Relaxed structures from a DFT study of the step SiH3Cl(g) → SiH2Cl* + H* (at the two atoms of one dimer (bare Si and bare Ge)) on clean Si(001)-2×1

They can include metastable forms, forms that only their symmetry keeps from distorting, and reference structures, such as a clean host or a free molecule. Many lattices were held, and may come from another functional. Learned potentials proposed many of the starting structures, and made any amorphous part.

A slab (1 Cl, 1 Ge, 35 H and 112 Si atoms), relaxed in r2SCAN+rVV10 with the first 64 atoms held:
149
Lattice="15.3748 0 0 0 15.3748 0 0 0 22" pbc="T T F"
H 1.922 0.789 4.75
H 5.766 0.789 4.75
H 9.609 0.789 4.75
H 13.453 0.789 4.75
H 1.922 3.055 4.75
H 5.766 3.055 4.75
H 9.609 3.055 4.75
H 13.453 3.055 4.75
H 1.922 4.633 4.75
H 5.766 4.633 4.75
H 9.609 4.633 4.75
H 13.453 4.633 4.75
H 1.922 6.899 4.75
H 5.766 6.899 4.75
H 9.609 6.899 4.75
H 13.453 6.899 4.75
H 1.922 8.476 4.75
H 5.766 8.476 4.75
H 9.609 8.476 4.75
H 13.453 8.476 4.75
H 1.922 10.742 4.75
H 5.766 10.742 4.75
H 9.609 10.742 4.75
H 13.453 10.742 4.75
H 1.922 12.32 4.75
H 5.766 12.32 4.75
H 9.609 12.32 4.75
H 13.453 12.32 4.75
H 1.922 14.586 4.75
H 5.766 14.586 4.75
H 9.609 14.586 4.75
H 13.453 14.586 4.75
Si 1.922 1.922 5.718
Si 5.766 1.922 5.718
Si 9.609 1.922 5.718
Si 13.453 1.922 5.718
Si 1.922 5.766 5.718
Si 5.766 5.766 5.718
Si 9.609 5.766 5.718
Si 13.453 5.766 5.718
Si 1.922 9.609 5.718
Si 5.766 9.609 5.718
Si 9.609 9.609 5.718
Si 13.453 9.609 5.718
Si 1.922 13.453 5.718
Si 5.766 13.453 5.718
Si 9.609 13.453 5.718
Si 13.453 13.453 5.718
Si 0 1.922 7.077
Si 3.844 1.922 7.077
Si 7.687 1.922 7.077
Si 11.531 1.922 7.077
Si 0 5.766 7.077
Si 3.844 5.766 7.077
Si 7.687 5.766 7.077
Si 11.531 5.766 7.077
Si 0 9.609 7.077
Si 3.844 9.609 7.077
Si 7.687 9.609 7.077
Si 11.531 9.609 7.077
Si 0 13.453 7.077
Si 3.844 13.453 7.077
Si 7.687 13.453 7.077
Si 11.531 13.453 7.077
Si 3.909 0 8.431
Si 7.676 0.001 8.438
Si 11.595 0.001 8.432
Si 15.358 0 8.437
Si 3.861 3.843 8.434
Si 7.625 3.842 8.432
Si 11.544 3.841 8.434
Si 15.316 3.841 8.426
Si 3.905 7.687 8.431
Si 7.657 7.689 8.426
Si 11.587 7.687 8.427
Si 15.359 7.688 8.433
Si 3.865 11.531 8.434
Si 7.631 11.53 8.436
Si 11.546 11.532 8.435
Si 15.316 11.533 8.428
Si 1.955 0.001 9.689
Si 9.646 0.004 9.696
Si 1.891 3.843 9.688
Si 9.578 3.842 9.695
Si 1.952 7.687 9.69
Si 9.625 7.692 9.67
Si 1.894 11.532 9.686
Si 9.585 11.527 9.705
Si 5.795 0.001 9.89
Si 13.479 0.001 9.893
Si 5.738 3.844 9.89
Si 13.43 3.832 9.876
Si 5.787 7.687 9.892
Si 13.476 7.688 9.879
Si 5.742 11.529 9.892
Si 13.429 11.54 9.88
Si 1.921 1.922 11.014
Si 9.61 1.924 11.032
Si 1.919 5.764 11.015
Si 9.559 5.776 10.983
Si 1.923 9.611 11.012
Si 9.577 9.596 11.008
Si 1.922 13.452 11.012
Si 9.611 13.456 11.023
Si 5.766 1.922 11.298
Si 13.45 1.923 11.304
Si 5.771 5.763 11.298
Si 13.469 5.756 11.268
Si 5.774 9.61 11.301
Si 13.469 9.615 11.277
Si 5.765 13.454 11.296
Si 13.452 13.454 11.301
Si 11.411 5.774 12.441
Si 3.738 1.817 12.548
Si 0.106 2.028 12.55
Si 7.806 5.701 12.538
Si 3.739 5.869 12.543
Si 3.741 9.505 12.544
Si 11.428 9.592 12.492
Si 0.109 9.719 12.546
Si 7.809 9.662 12.548
Si 0.108 13.346 12.547
Si 3.737 13.559 12.548
Si 11.428 1.811 12.574
Si 7.788 2.032 12.562
Si 0.103 5.653 12.551
Si 7.791 13.36 12.551
Si 11.427 13.578 12.562
Si 0.992 0 13.283
Si 8.675 0.01 13.295
Si 2.851 3.845 13.283
Si 10.502 3.813 13.303
Si 0.982 7.685 13.279
Si 2.854 11.53 13.282
Si 10.5 11.577 13.282
Si 8.31 7.677 13.723
Ge 10.755 7.668 13.766
Si 3.216 0.001 14.003
Si 10.902 0.003 14.022
Si 0.626 3.841 14.01
Si 8.276 3.867 13.996
Si 3.208 7.687 13.993
Si 0.627 11.532 14.007
Si 8.288 11.519 13.971
H 7.818 7.673 15.131
H 13.331 7.815 15.652
Si 11.918 7.388 15.814
Cl 11.936 5.365 16.246
H 11.306 8.087 16.965

A slab (1 Cl, 1 Ge, 35 H and 112 Si atoms), relaxed in rev-vdW-DF2 with the first 64 atoms held:
149
Lattice="15.3748 0 0 0 15.3748 0 0 0 22" pbc="T T F"
H 1.922 0.789 4.75
H 5.766 0.789 4.75
H 9.609 0.789 4.75
H 13.453 0.789 4.75
H 1.922 3.055 4.75
H 5.766 3.055 4.75
H 9.609 3.055 4.75
H 13.453 3.055 4.75
H 1.922 4.633 4.75
H 5.766 4.633 4.75
H 9.609 4.633 4.75
H 13.453 4.633 4.75
H 1.922 6.899 4.75
H 5.766 6.899 4.75
H 9.609 6.899 4.75
H 13.453 6.899 4.75
H 1.922 8.476 4.75
H 5.766 8.476 4.75
H 9.609 8.476 4.75
H 13.453 8.476 4.75
H 1.922 10.742 4.75
H 5.766 10.742 4.75
H 9.609 10.742 4.75
H 13.453 10.742 4.75
H 1.922 12.32 4.75
H 5.766 12.32 4.75
H 9.609 12.32 4.75
H 13.453 12.32 4.75
H 1.922 14.586 4.75
H 5.766 14.586 4.75
H 9.609 14.586 4.75
H 13.453 14.586 4.75
Si 1.922 1.922 5.718
Si 5.766 1.922 5.718
Si 9.609 1.922 5.718
Si 13.453 1.922 5.718
Si 1.922 5.766 5.718
Si 5.766 5.766 5.718
Si 9.609 5.766 5.718
Si 13.453 5.766 5.718
Si 1.922 9.609 5.718
Si 5.766 9.609 5.718
Si 9.609 9.609 5.718
Si 13.453 9.609 5.718
Si 1.922 13.453 5.718
Si 5.766 13.453 5.718
Si 9.609 13.453 5.718
Si 13.453 13.453 5.718
Si 0 1.922 7.077
Si 3.844 1.922 7.077
Si 7.687 1.922 7.077
Si 11.531 1.922 7.077
Si 0 5.766 7.077
Si 3.844 5.766 7.077
Si 7.687 5.766 7.077
Si 11.531 5.766 7.077
Si 0 9.609 7.077
Si 3.844 9.609 7.077
Si 7.687 9.609 7.077
Si 11.531 9.609 7.077
Si 0 13.453 7.077
Si 3.844 13.453 7.077
Si 7.687 13.453 7.077
Si 11.531 13.453 7.077
Si 3.91 0 8.444
Si 11.596 0.001 8.446
Si 15.359 0.001 8.449
Si 3.861 3.843 8.447
Si 7.625 3.841 8.445
Si 11.542 3.842 8.446
Si 15.316 3.84 8.439
Si 3.905 7.687 8.444
Si 7.656 7.689 8.437
Si 11.587 7.687 8.439
Si 15.36 7.688 8.444
Si 3.865 11.531 8.446
Si 7.631 11.531 8.449
Si 11.544 11.532 8.447
Si 15.316 11.533 8.441
Si 7.678 0.001 8.45
Si 1.954 0.001 9.715
Si 9.646 0.007 9.725
Si 1.892 3.843 9.714
Si 9.578 3.84 9.72
Si 1.95 7.687 9.716
Si 9.623 7.693 9.693
Si 1.896 11.532 9.712
Si 9.585 11.529 9.731
Si 5.797 0.002 9.91
Si 13.481 0.002 9.914
Si 5.736 3.845 9.911
Si 13.428 3.832 9.895
Si 5.788 7.687 9.912
Si 13.477 7.688 9.897
Si 5.74 11.529 9.912
Si 13.427 11.541 9.899
Si 9.554 5.777 11.016
Si 9.575 9.596 11.044
Si 1.922 13.452 11.049
Si 1.921 1.923 11.053
Si 9.611 1.926 11.075
Si 1.917 5.764 11.053
Si 1.923 9.611 11.05
Si 9.61 13.458 11.061
Si 5.766 1.923 11.327
Si 13.449 1.924 11.333
Si 5.77 5.762 11.328
Si 13.472 5.756 11.293
Si 5.774 9.611 11.329
Si 13.472 9.616 11.302
Si 5.764 13.455 11.324
Si 13.452 13.454 11.33
Si 11.413 5.775 12.475
Si 11.434 9.597 12.532
Si 3.742 1.809 12.595
Si 11.434 1.803 12.624
Si 0.1 2.038 12.597
Si 7.782 2.042 12.611
Si 0.096 5.643 12.598
Si 7.801 5.691 12.583
Si 3.742 5.879 12.59
Si 3.745 9.495 12.59
Si 0.104 9.728 12.592
Si 7.803 9.672 12.592
Si 0.103 13.337 12.593
Si 7.785 13.352 12.598
Si 3.742 13.569 12.593
Si 11.432 13.592 12.609
Si 0.993 0 13.33
Si 8.678 0.01 13.344
Si 2.848 3.845 13.332
Si 0.983 7.685 13.327
Si 2.852 11.53 13.33
Si 10.492 11.584 13.331
Si 10.499 3.814 13.359
Si 8.294 7.677 13.771
Ge 10.755 7.669 13.817
Si 3.233 0.001 14.093
Si 10.921 0.004 14.117
Si 0.605 3.841 14.104
Si 8.253 3.87 14.091
Si 3.224 7.687 14.085
Si 0.608 11.532 14.098
Si 8.264 11.518 14.063
H 7.8 7.673 15.193
H 13.38 7.78 15.689
Si 11.953 7.359 15.857
Cl 11.971 5.306 16.247
H 11.355 8.032 17.047

A slab (1 Cl, 1 Ge, 35 H and 112 Si atoms), relaxed in PBEsol with the first 64 atoms held:
149
Lattice="15.3748 0 0 0 15.3748 0 0 0 22" pbc="T T F"
H 1.922 0.789 4.75
H 5.766 0.789 4.75
H 9.609 0.789 4.75
H 13.453 0.789 4.75
H 1.922 3.055 4.75
H 5.766 3.055 4.75
H 9.609 3.055 4.75
H 13.453 3.055 4.75
H 1.922 4.633 4.75
H 5.766 4.633 4.75
H 9.609 4.633 4.75
H 13.453 4.633 4.75
H 1.922 6.899 4.75
H 5.766 6.899 4.75
H 9.609 6.899 4.75
H 13.453 6.899 4.75
H 1.922 8.476 4.75
H 5.766 8.476 4.75
H 9.609 8.476 4.75
H 13.453 8.476 4.75
H 1.922 10.742 4.75
H 5.766 10.742 4.75
H 9.609 10.742 4.75
H 13.453 10.742 4.75
H 1.922 12.32 4.75
H 5.766 12.32 4.75
H 9.609 12.32 4.75
H 13.453 12.32 4.75
H 1.922 14.586 4.75
H 5.766 14.586 4.75
H 9.609 14.586 4.75
H 13.453 14.586 4.75
Si 1.922 1.922 5.718
Si 5.766 1.922 5.718
Si 9.609 1.922 5.718
Si 13.453 1.922 5.718
Si 1.922 5.766 5.718
Si 5.766 5.766 5.718
Si 9.609 5.766 5.718
Si 13.453 5.766 5.718
Si 1.922 9.609 5.718
Si 5.766 9.609 5.718
Si 9.609 9.609 5.718
Si 13.453 9.609 5.718
Si 1.922 13.453 5.718
Si 5.766 13.453 5.718
Si 9.609 13.453 5.718
Si 13.453 13.453 5.718
Si 0 1.922 7.077
Si 3.844 1.922 7.077
Si 7.687 1.922 7.077
Si 11.531 1.922 7.077
Si 0 5.766 7.077
Si 3.844 5.766 7.077
Si 7.687 5.766 7.077
Si 11.531 5.766 7.077
Si 0 9.609 7.077
Si 3.844 9.609 7.077
Si 7.687 9.609 7.077
Si 11.531 9.609 7.077
Si 0 13.453 7.077
Si 3.844 13.453 7.077
Si 7.687 13.453 7.077
Si 11.531 13.453 7.077
Si 3.915 0 8.431
Si 7.68 0.002 8.437
Si 11.603 0.001 8.433
Si 15.36 0.001 8.436
Si 3.861 3.843 8.433
Si 7.62 3.841 8.433
Si 11.542 3.841 8.433
Si 15.31 3.84 8.427
Si 3.912 7.687 8.431
Si 7.659 7.689 8.424
Si 11.592 7.687 8.428
Si 15.36 7.688 8.432
Si 3.865 11.531 8.433
Si 7.629 11.53 8.438
Si 11.545 11.532 8.434
Si 15.31 11.533 8.428
Si 1.958 0.001 9.689
Si 9.651 0.006 9.698
Si 1.889 3.843 9.686
Si 9.576 3.84 9.696
Si 1.955 7.688 9.689
Si 9.626 7.691 9.671
Si 1.892 11.533 9.685
Si 9.586 11.526 9.707
Si 5.801 0.002 9.888
Si 13.486 0.003 9.895
Si 5.734 3.845 9.89
Si 13.424 3.831 9.875
Si 5.793 7.688 9.892
Si 13.48 7.688 9.879
Si 5.738 11.53 9.891
Si 13.423 11.541 9.88
Si 1.92 1.923 11.018
Si 9.61 1.925 11.04
Si 1.92 5.764 11.016
Si 9.558 5.774 10.986
Si 1.925 9.612 11.014
Si 9.582 9.595 11.015
Si 1.922 13.452 11.015
Si 9.612 13.457 11.025
Si 5.766 1.922 11.292
Si 13.446 1.925 11.303
Si 5.773 5.763 11.295
Si 13.473 5.755 11.263
Si 5.777 9.611 11.297
Si 13.473 9.616 11.273
Si 5.765 13.456 11.29
Si 13.451 13.455 11.297
Si 11.416 5.776 12.439
Si 3.741 1.802 12.546
Si 0.101 2.048 12.548
Si 0.102 5.634 12.548
Si 7.803 5.686 12.539
Si 3.743 5.888 12.539
Si 3.746 9.489 12.54
Si 11.437 9.593 12.497
Si 0.109 9.738 12.545
Si 7.808 9.681 12.547
Si 0.104 13.328 12.545
Si 7.787 13.348 12.548
Si 3.741 13.579 12.545
Si 11.429 1.794 12.58
Si 7.781 2.05 12.563
Si 11.43 13.602 12.562
Si 1 0.001 13.231
Si 8.687 0.013 13.25
Si 2.842 3.846 13.235
Si 0.995 7.685 13.226
Si 2.845 11.532 13.232
Si 10.477 11.59 13.234
Si 10.485 3.809 13.279
Si 8.302 7.679 13.703
Ge 10.741 7.668 13.76
Si 3.209 0.003 14.023
Si 0.631 3.841 14.035
Si 8.266 3.868 14.025
Si 3.204 7.688 14.013
Si 0.634 11.534 14.03
Si 8.28 11.523 13.998
Si 10.898 0.004 14.054
H 7.825 7.675 15.132
H 13.252 7.619 15.793
Si 11.792 7.294 15.856
Cl 11.637 5.26 16.24
H 11.154 8.01 17.003
